Calculated properties

## ScPt4Al3 (space group R-3m)
r²SCAN results
density of states within about 0.4 eV of the Fermi level: 0.292 states/eV per atom

## CaVGe3 (space group P63/mmc), (10-10) surface, 21.3 Å film
r²SCAN+D3(BJ)-ATM results
density of states within about 0.2 eV of the Fermi level: 0.307 states/eV per atom